the reaction Ti(N(CH3)2)2Cl2* → Ti(CH3NCH2)(N(CH3)2)Cl2* + H* on Si-terminated C54-TiSi2(111) precovered with 17.6 Ti per nm² (1.36 nm² cell) was studied in r2SCAN+rVV10//rev-vdW-DF2 (remark: the same calculation in rev-vdW-DF2 missed its lab check on clean surfaces' barriers), where its energy of the transition state relative to the gas-phase reactant equals -4.34 eV and its energy of the transition state less that on the clean surface, both relative to the gas equals -3.81 eV. CH3O* on Ru(0001) bearing 3.1 pre-adsorbed N,N′-dimethylacetamidinate (Me-amd) ligands per nm² (1.59 nm² cell, Me-amd: N,N'-dimethylacetamidinate) was studied in optB88-vdW//rev-vdW-DF2 (remark: the same calculation in rev-vdW-DF2 missed its lab check on clean surfaces; the clean surface's cell may differ in width), where its change in adsorption energy from the clean surface (positive if weaker) equals 0.73 eV. An O atom (neighbours Zn at 1.92 Å (which has 3 O), Zn at 1.93 Å (4 O), Zn at 1.95 Å (4 O), Zn at 2.08 Å (5 O); 3.52 Å from the defect) at an O vacancy holding one H (charge 0; as H on metal; the missing O was bonded to 1 Ga and 3 Zn; nearest metals Zn at 1.7 Å, Zn at 2.0 Å, Zn at 2.1 Å, Ga at 2.2 Å and Zn at 3.3 Å) in amorphous gallium-zinc oxide (1:2 Ga:Zn) was studied in HSE06 on r2SCAN geometries (remark: a learned potential made the glass; this form is never the stable one in HSE06), where its net s spin on the atom (in its PAW sphere) equals 0.006 electrons and its net p spin on the atom (in its PAW sphere) equals 0.046 electrons. An O atom (bonded to 1 In and 2 Ga; 3.24 Å from the defect) at an O vacancy (charge 0; the missing O was bonded to 2 Ga and 1 Zn; nearest metals Ga at 1.6 Å, Ga at 1.7 Å, Zn at 2.7 Å, Ga at 3.4 Å and Zn at 3.5 Å) in amorphous In-Ga-Zn oxide (In:Ga:Zn = 2:3:1) was studied in LAK on r2SCAN geometries (remark: such values missed their lab check; a learned potential made the glass), where its quadrupole coupling C_Q of ¹⁷O equals 3.79 MHz. an isolated Ni adatom on a 1T-PtS2 monolayer was studied in r2SCAN+rVV10 (remark: this method missed its lab check on barriers), where its hopping diffusion barrier in the easiest direction equals 0.307 eV. Within r²SCAN, antipolar orthorhombic (Pbca) Hf0.75Zr0.25O2 with Ca on 3.12% of the cation sites and compensating vacancies on 1.56% of the O sites (stress-free, one quasi-random Hf23Zr8CaO63 cell) (remark: not checked against measurements) is found to have a shortest edge of the pseudocubic cell of 5.020 Å, a middle edge of the pseudocubic cell of 5.093 Å and a longest edge of the pseudocubic cell of 5.247 Å. Within HSE06, oxygen vacancy with incorporated sulfur near the interface between amorphous ZrO2 and the amorphous Al2O3 beneath it (0.1 Å into the amorphous Al2O3 from interface 1) (remark: one site in one model; the passivant doesn't stay bonded at the defect) is found to have a net spin moment (charge state +6) of 0.00 μB, a length of the S atom's shortest bond, to O (charge state +6) of 1.511 Å and an intrinsic atomic orbital (IAO) charge of the S atom (charge state +6) of 1.73 e. Within optB88-vdW//rev-vdW-DF2, adsorbed TiBr4 on Al-terminated Al3Ti(110) carrying 17.1 pre-adsorbed H per nm² (1.4 nm² cell) (remark: the same calculation in rev-vdW-DF2 missed its lab check on clean surfaces; the search may have missed a lower arrangement of the layer) is found to have an adsorption energy (negative if bound) of -1.45 eV. An O atom (bonded to 2 In, 1 Ga and 1 Zn; to 1 In, 1 Ga and 1 Zn without the defect; 3.81 Å from the defect) at interstitial H (charge +1; as a hydroxyl; nearest metals Ga at 2.3 Å, In at 2.7 Å, In at 2.7 Å, In at 2.9 Å and In at 2.9 Å) in amorphous indium gallium zinc oxide with an atomic ratio of In:Ga:Zn = 3:1:2 was studied in LAK on r2SCAN geometries (remark: such values missed their lab check; a learned potential made the glass; includes a lasting rearrangement of the glass), where its quadrupole coupling C_Q of ¹⁷O equals -2.86 MHz. Within r2SCAN+rVV10, the band of the twist of CH2 bonded to two C (the lower in wavenumber of 2 such; one mode per cell) at the reacting site after the step Ru(chd)(CO)3 → Ru(chd)(CO)2* + CO (chd = 1,3-cyclohexadiene) on OH-terminated α-Al2O3(0001) with 15.3 bridging OH nm⁻² (1.4 nm² cell) (remark: not checked against measurements; the product may have lower forms) is found to have an infrared intensity (per cell, field normal to the surface) of 3.1 km/mol. Within r2SCAN+rVV10, initially bare ZrN(100), after adsorbing 9.5 F per nm² (0.84 nm² cell) (remark: a rebuilt layer, which a real surface needn't reach; from a provisional projection; its electronic state is in doubt) is found to have a mean ICOHP of the intact back bonds to N before the modification (surface Zr bonded to 1 F of the added atoms) of -3.69 eV and a mean ICOHP of the intact back bonds to N after the modification (surface Zr bonded to 1 F of the added atoms) of -3.62 eV. Within RPBE on r2SCAN geometries, dissolved V in ZrSi2 (Cmcm) (rich limits set by the pure elements or spontaneous vacancies, ignoring other compounds) (remark: the same calculation in r2SCAN missed its lab check; this route is in doubt) is found to have an equilibrium activation energy of diffusion by Zr vacancies, from its most stable site (Zr-rich) of 8.37 eV and an equilibrium activation energy of diffusion by Zr vacancies, from its most stable site (Si-rich) of 5.41 eV. Within r²SCAN, tungsten at the coincidence-lattice interface of copper (111) with the nitrogen-terminated (111) face of TiN (substituting on the most open Cu site, one solute atom per 0.66 nm², matched at 4:3 surface cells, rotated by 30°, TiN strained by -2.4% and -2.4%) (remark: not checked against measurements; an idealized interface, with no sites tried inside the TiN; the two sides sheared, so it depends on the coverage) is found to have a segregation energy from a substitutional site in bulk Cu (negative if bound) of -0.02 eV. A substitutional Bi impurity at the Al site in Al2SbAs (P-4m2) (ordered alloy) was studied in r2SCAN+rVV10, where its Bader charge of the Bi atom (defect charge +2) equals 0.39 e, its Bader charge of the Bi atom (defect charge +1) equals 0.44 e and its Bader charge of the Bi atom (defect charge 0) equals 0.50 e. the gas-phase oxidative addition Cu(hfac) + SiH2Cl2 → Cu(SiH2Cl)(hfac)Cl (hfac: hexafluoroacetylacetonate) was studied in ωB97X-D3(BJ), where its Hirshfeld charge on the Cu in the first reactant equals 0.47 e, its Si-Cl distance (reacting bond in the second reactant) equals 2.04 Å, its Si-Cl Mayer bond order (reacting bond in the second reactant) equals 1.18 and its Hirshfeld charge on the Si in the second reactant equals 0.35 e. C on O's site with added H near the interface of amorphous HfO2 on amorphous InGaZnO4 (6.7 Å into the amorphous InGaZnO4 from interface 1) was studied in HSE06 (remark: one site in one model; includes a wider rearrangement of the stack; an unsure charge correction; the passivant doesn't stay bonded at the defect; a nearby site is lower; a lower state of another sort isn't counted; not checked against measurements), where its passivation reaction energy (negative if exothermic) exchanging atoms with H2 molecules (Fermi level at mid-gap of amorphous InGaZnO4) equals -0.79 eV. The etch step (*CH2)SiF(CH3)2 + HCl(g) → *CH3 + SiClF(CH3)2(g) (HCl breaking the last Si-C back bond) on OH-terminated SiO2(101) (α-cristobalite, single silanols, 4.9 OH nm⁻²) (1.63 nm² cell) was studied in HSE06-D3(BJ)//r2SCAN+rVV10 with a CCSD(T) cluster correction (remark: not checked against measurements), where its adsorption energy before reaction (negative if bound) equals -0.39 eV, its reaction energy (from the separated reactants to the separated products) equals -0.57 eV, its reaction energy (from the separated reactants to the adsorbed products, before desorption) equals -1.02 eV and its desorption energy of the gaseous product equals 0.45 eV. Within r2SCAN+rVV10, the band of the bend of OH bonded to Ga and W (the lower in wavenumber of 2 such; one mode per cell) at the reacting site before the step O-WF5* + H2O → O-WF4(OH)* + HF (earlier: WF6 binds at O-H and loses F as HF) on amorphous InGaZnO4 with 6.9 OH per nm² (1.2 nm² cell) (remark: such values missed their lab check in r2SCAN+rVV10; one small patch, and a learned potential made the glass) is found to have a harmonic wavenumber of 700 cm-1. Within PBEsol ΔSCF on r2SCAN+rVV10 geometries, a C atom (bonded to 3 H and C; C-C 1.49 Å) of intact adsorbed acetylacetone (enol) on fluorinated anatase TiO2(101) surface holding 5.2 bridging and 5.2 terminal F per nm² (coverage 0.86 per nm²) (remark: not checked against measurements; a bond of the surface opens) is found to have a core-level C 1s binding-energy shift (relative to C bonded to 3 H and C in gaseous Hacac, 1.50 Å from its heavy neighbour) of 0.55 eV. Within HSE06, Ni_i in 3R-InSe is found to have a distance from the Ni atom to its nearest neighbour, Se (charge +1) of 2.47 Å. HF-induced cleavage of the Si-C bond of SiF3-C2H5 in water (cluster model of an as-deposited or plasma-treated low-k film) (3 further explicit waters, etchant at 1 mol/L, associative path) was studied in DLPNO-CCSD(T)/CBS//B3LYP-D4 plus ωB97M-V/SMD solvation (remark: this method missed its lab check), where its Gibbs energy barrier at 25 °C (largest rise from the reactants or any minimum reached first) equals 145.7 kJ/mol and its log10 of the Eyring rate per bond in s⁻¹ (25 °C, 1 mol/L of etchant) equals -12.7. The P_Si-V_Si associate in O4 Si1 Zr1 (I4_1/amd, #141) (in its lowest form at each charge) was studied in HSE06 (remark: not checked against measurements), where its change in formation energy at a hydrostatic volume change of -1.5% (charge -3, Fermi level at the valence band top) equals 222 meV, its change in formation energy at a hydrostatic volume change of +1.5% (charge -3, Fermi level at the valence band top) equals -257 meV, its change in formation energy at -2% biaxial strain in the (001) plane (charge -3, Fermi level at the valence band top) equals 273 meV, its change in formation energy at +2% biaxial strain in the (001) plane (charge -3, Fermi level at the valence band top) equals -428 meV, its change in formation energy at -1% strain under uniaxial stress along [100] in the most favourable orientation (charge -3, Fermi level at the valence band top) equals 71 meV and its change in formation energy at +1% strain under uniaxial stress along [100] in the most favourable orientation (charge -3, Fermi level at the valence band top) equals -94 meV. The band of the bend of NH bonded to two Si (mixed with the antisymmetric Si-N stretch of NH bonded to two Si; the 2nd highest in wavenumber of 3 such; one mode per cell) at the reacting site before the step N-HfCl3* + NH3 → N-HfCl2(NH2)* + HCl (earlier: HfCl4 binds at N-H and loses Cl as HCl) on β-Si3N4(0001) with 6.0 NH2/nm² and 6.0 NH/nm² (1.5 nm² cell) was studied in GGA-PBEsol (remark: not checked against measurements; rough, from few k-points), where its infrared intensity (per cell, summed over both in-plane directions) equals 260 km/mol. Within PBEsol on HSE06 geometries, Ga_P in zinc-blende InP (F-43m, #216) (charge -1, spin 1/2, about C1 symmetry, nucleus: P with 4 In at 2.55 to 2.62 Å, 4.09 Å from the atom with the most spin) (remark: the isotropic part lacks core polarization; in a test radical the isotropic part was over 25% off the all-electron value) is found to have an isotropic ³¹P hyperfine coupling a of 70.0 MHz and an axial ³¹P hyperfine coupling b (A∥ = a + 2b) of 18.7 MHz.